crystal  symmetry  system  theory  remark  result
(110)-oriented cubic MgPd2Cu surface  Fm-3m  6.4 Å film  r²SCAN  -  average nearest-neighbor distance 2.596 Å; z_max − z_min of the slab's atomic positions 4.545 Å; minimum atomic pair distance r_min 2.552 Å
Rb4KH5  R-3m  (11-20) surface, 8.3 Å film  HSE06  -  surface energy 0.26 J m-2
monoclinic Co3CuNi  Cm  -  PET-OMat-S (machine-learned potential)  -  S-wave velocity of the polycrystalline material 2.997 km/s; θD from elastic constants 448.2 K
Cr2Rh5  C2/c  -  r²SCAN+rVV10  -  density of states N(E) averaged over approximately EF ± 0.4 eV 1.068 states/eV per atom
tetragonal Co6AlGe  P4/mmm  neutral Al-on-Ge antisite, 32-atom cell  PBEsol+DMFT  -  long-time d-shell moment in the paramagnet (maximum over sites) 1.653 μ_B; highest instantaneous on-site magnetic moment of the d electrons 1.885 μ_B
LaPd2Ga  R-3m  (11-20) surface, 13.1 Å film  SCAN+rVV10  doubtful: it includes the strain energy of another functional's geometry  surface energy 1.36 J m-2
tetragonal Sc2MoO6  P4_2/mnm  -  PBEsol  -  K0 192 GPa
tetragonal LaRuSn3  I4mm  In substitutional on Sn (6-fold site), 1 in 15  r²SCAN  -  density of states N(E) averaged over approximately EF ± 0.4 eV 0.442 states/eV per atom
(11-20)-oriented hexagonal RaO surface  P6_3/mmc  7.8 Å film  HSE06  -  average nearest-neighbor distance 2.627 Å; z_max − z_min of the slab's atomic positions 6.304 Å; minimum atomic pair distance r_min 2.627 Å
Ga5P4Sb  Cm  neutral Ga vacancy (site 5 of 5), 30-atom cell  LDA  -  calculated max. energy gap near EF 0.740 eV; calculated electronic gap between occupied and empty levels 0.000 eV
trigonal MnFeGe  P31m  -  PBEsol  -  density of states N(E) averaged over approximately EF ± 0.4 eV 0.825 states/eV per atom; spin polarization around the Fermi energy -10.27 %; highest spin moment of any atom 2.923 μ_B
(001)-oriented orthorhombic WCr surface  Imma  12.8 Å film  HSE06  -  work function φ 4.96 eV
monoclinic Hf2VS4Te2  C2/m  atomically thin sheet, 1 layer  PBEsol+DMFT  -  calculated energy gap 0.00 eV
(110)-oriented monoclinic Co4PtNi8 surface  C2/m  9.6 Å film  PBEsol  -  net magnetization 0.99 μB per atom
(10-10)-oriented trigonal Y3Pd2Zn surface  P-3m1  4.3 Å film  r²SCAN+rVV10  -  calculated energy gap 0.00 eV
monoclinic NbPt2Se3Te3  Cm  -  PET-OMAD-S (machine-learned potential)  doubtful: it includes the strain energy of another functional's geometry  ΔEf -0.38 eV atom⁻¹
stannite Cu2HgSnTe4  -  Sb substitutional on Sn, 1 in 4  HSE06  -  calculated electronic gap between occupied and empty levels 0.000 eV
monoclinic CoPt2Ni3  Cm  -  LDA  doubtful: it includes the strain energy of another functional's geometry  ΔEf 0.03 eV atom⁻¹
Ca3Zn  Cmcm  neutral Zn interstitial, 24-atom cell  AM05  -  density of states N(E) averaged over approximately EF ± 0.4 eV 1.022 states/eV per atom
rhombohedral BaPdGe2  R-3m  neutral Ge-site vacancy, 52-atom cell, from the pure elements  AM05  doubtful: it includes the strain energy of another functional's geometry  E_f 1.57 eV
hexagonal Zr3Ti2Pt3  P6_3/mcm  neutral Pt-site vacancy, 32-atom cell  r²SCAN  -  average outward breathing displacement of the defect's nearest neighbours 0.006 Å; maximum host-atom displacement Δr_max 0.384 Å
(11-20)-oriented trigonal CuZnOS surface  P3m1  8.3 Å film  vdW-DF2  doubtful: it includes the strain energy of another functional's geometry  surface energy 0.42 J m-2
ZnGaAsS  R3m  In substituting for Ga, 1 in 13  HSE06  doubtful: it includes the strain energy of another functional's geometry  ΔE_sub 0.50 eV
(100)-oriented tetragonal Co2ZrGe2 surface  I4/mmm  3.8 Å film  PBEsol  -  density of states N(E) averaged over approximately EF ± 0.2 eV 0.928 states/eV per atom
monoclinic Y4AuGaO  P2_1/m  neutral Au-site vacancy, 28-atom cell  vdW-DF-C09  -  density of states N(E) averaged over approximately EF ± 0.4 eV 0.594 states/eV per atom
tetragonal Ti2Pd2GaSb  I-42d  -  PBEsol  -  ΔEf -0.62 eV atom⁻¹
rhombohedral Mg2Cr3GaS8  R-3m  -  r²SCAN+rVV10  not the ground state  highest spin moment of any atom 2.907 μ_B
monoclinic ordered In0.5Ga0.5Se0.875Te0.125  Pm  neutral In-site vacancy (site 3 of 4), 32-atom cell, from the pure elements  HSE06+D3(BJ)  doubtful: it includes the strain energy of another functional's geometry  E_f 2.99 eV
monoclinic Nb4MoSi3  C2/c  W substitutional on Mo, 1 in 4  r²SCAN+rVV10  -  ΔE_sub 0.25 eV
orthorhombic Co2ZnSi  Cmmm  -  SevenNet-0 (machine-learned potential)  -  elastic constant C44 102.8 GPa; ν (Hill average) 0.370; polycrystalline longitudinal elastic wave velocity vl 6.415 km/s; S-wave velocity of the polycrystalline material 2.911 km/s; θD from elastic constants 434.5 K
Ba7Ca  Fm-3m  neutral Ba-on-Ca antisite, 32-atom cell  rev-vdW-DF2  -  density of states N(E) averaged over approximately EF ± 0.4 eV 1.559 states/eV per atom
orthorhombic SrO4Cl2  Ccce  atomically thin sheet, 1 layer  r²SCAN+D3(BJ)  -  mh* (harmonic average over directions) 3.360 m₀